With LDA, we obtain for NiRu2 (P-62m) a density of electronic states g(E) within roughly 0.2 eV on either side of the Fermi level of 1.104 states/eV per atom.
Calculations on Ba2Pt2SnSbGe4 (Amm2) with PBEsol yield an enthalpy of formation of -0.70 eV atom⁻¹.
Calculations on Ti2MoAlC2 (P3m1) with HSE06 yield a density of electronic states g(E) within roughly 0.4 eV on either side of the Fermi level of 0.282 states/eV per atom.
With HSE03, we obtain for Fe2CaS4 (I4/m) a V/N of 23.7 Å³ per atom.
Calculations on LaBiInS4Cl (Cm) with HSE06 yield a calculated energy gap of 2.48 eV.
Calculations on ZrS2 (P63mc) with r2SCAN+D3(BJ) yield a min. optical phonon freq. at Γ (imag. as negative) of 23.91 1/cm and a κ_L perpendicular to c at 300 K of 15.17 W/m·K. When ZrS2 (P-3m1) is measured, the thermal conductivity is 2.22 W/(m K).
Calculations on CrTa3 (P4/mmm) (fixed Ta3W cell) with rSCAN (remark: doubtful: the cells may be in different spin or electronic states, so their differences needn't come from the stated change) yield a total magnetic moment per atom of 0.40 Bohr magnetons per atom.
Calculations on Pb7S2Se2Te3 (C2/m) with PET-OMAD-S (machine-learned potential) yield an arithmetic mean of the Voigt and Reuss shear moduli of 23.78 GPa, a Young's modulus (Voigt–Reuss–Hill average) of 60.68 GPa, a Hill-averaged Poisson ratio of 0.276, a polycrystalline longitudinal elastic wave velocity v_l of 3.061 km s⁻¹, a polycrystalline shear wave velocity of 1.702 km s⁻¹ and a Debye characteristic temperature from elastic data of 182.2 K.
Calculations on ordered Mo0.4W0.6C (Amm2) with AM05 yield a density of electronic states g(E) within roughly 0.2 eV on either side of the Fermi level of 0.184 states/eV per atom.
With r2SCAN+SOC, we obtain for BiCdBaBr (R-3m) an enthalpy of formation of -1.30 eV atom⁻¹.
With r2SCAN+rVV10, we obtain for CoRhP (P4/nmm) a calculated energy gap of 0.00 eV.
With PBEsol, we obtain for RbCsGeBrCl3 (Imm2) an enthalpy of formation of -1.52 eV atom⁻¹.
With PET-OMAD-S (machine-learned potential), we obtain for Sc3YAs3S (Amm2) an arithmetic mean of the Voigt and Reuss shear moduli of 56.81 GPa, a Young's modulus (Voigt–Reuss–Hill average) of 140.4 GPa, a maximum zone-centre vibrational frequency of the computational cell of 290.8 1/cm, an alloy formation enthalpy from the Cmmm parent compounds Sc4As3S and Y4As3S of 8.939 meV per atom, a Hill-averaged Poisson ratio of 0.235 and a polycrystalline longitudinal elastic wave velocity v_l of 5.747 km s⁻¹.
Calculations on ZnTiMg (P4/nmm) (fixed MgHfZn cell) with PBEsol yield a min. optical phonon freq. at Γ (imag. as negative) of 91.07 1/cm.
Calculations on Al3Ag2LiO6 (C2/m) with MACE-MPA-0 (machine-learned potential) yield a bulk modulus of 143 GPa.
Calculations on Al3GaN4 (Pm-3m) with r2SCAN yield a D_calc of 5.025 g/cm^3, an average nearest-neighbor distance of 2.044 angstrom, a lattice parameter a of 4.088 angstrom, a mean separation ⟨d⟩ between aluminum and its 6 closest neighbors of 2.044 angstrom and a mean separation ⟨d⟩ between gallium and its 6 closest neighbors of 2.044 angstrom.
Calculations on AgIn2PSe2 (I-4m2) (+0.5% biaxial strain in the (001) plane) with HSE06 yield a lattice parameter a of 4.225 angstrom, a lattice parameter c of 18.48 angstrom, a D_calc of 5.300 g/cm^3, an average nearest-neighbor distance of 2.597 angstrom, a smallest first-neighbour distance of phosphorus of 2.561 angstrom and a maximum first-shell P–neighbour separation r_max of 2.561 angstrom.
With r2SCAN, we obtain for BaB2C2 (I4/mcm) (remark: without LO-TO splitting) a highest phonon wavenumber at q = 0 (without LO–TO splitting) of 1224 1/cm.
With r2SCAN, we obtain for AlHg2CuTe4 (I-4) a direction-averaged hole mass m_h (harmonic mean) of 0.124 m_0.
Calculations on V3Mo2 (I4/mmm) with PBEsol (remark: without LO-TO splitting) yield a highest phonon wavenumber at q = 0 (without LO–TO splitting) of 296 1/cm.
With PBEsol, we obtain for PtSrBaGe (R3m) a min. optical phonon freq. at Γ (imag. as negative) of 66.37 1/cm, a ρ_ph(300 K) in the ab plane of 43.28 μΩ-cm, an e-ph resistivity at 300 K (I ∥ c) of 956.0 μΩ-cm, a dimensionless electron–phonon coupling λ_el-ph of 0.274 and a 300 K electron mean free path of 9.452 nm.
Calculations on Pb4SSe2Te (R3m) with vdW-DF-C09 yield a V/N of 29.6 Å³ per atom.
With r2SCAN+rVV10, we obtain for Al2Fe7 (P-3m1) (under 9 GPa) a density of electronic states g(E) within roughly 0.2 eV on either side of the Fermi level of 0.486 states/eV per atom, a spin polarization P close to the Fermi level of -32.49 % and a largest local magnetic moment (spin contribution) of 2.568 Bohr magnetons.
With PBEsol, we obtain for Ag2PdTi (Pmmn) a density of electronic states g(E) within roughly 0.2 eV on either side of the Fermi level of 0.649 states/eV per atom, an arithmetic mean of the Voigt and Reuss shear moduli of 50.41 GPa, a Young's modulus (Voigt–Reuss–Hill average) of 136.1 GPa, a Hill-averaged Poisson ratio of 0.350, a polycrystalline longitudinal elastic wave velocity v_l of 4.726 km s⁻¹ and a polycrystalline shear wave velocity of 2.270 km s⁻¹.